We ran PBEsol ΔSCF on r²SCAN+rVV10 geometries on a surface Ge atom (bonded to 2 Ge, and to N of the adsorbate; 0.7 Å below the adsorbate-free surface's top heavy atom) beside reacted NH (inserted into a surface Ge-Ge bond) on bare Ge(100) p(2×2) surface with tilted dimers (coverage 0.78 × 10¹⁴ cm⁻²) (remark: a 3p hole stands in for the 3d one; other products may be lower; less sure, as electrons probably drifted into a level that the hole pulls down) and found that its Ge 3d5/2 BE (vs. E_vac of the adsorbate-free surface, one-point calibration to experiment) is 34.29 eV and its XPS chemical shift of Ge 3d5/2 from the substrate component is 0.46 eV.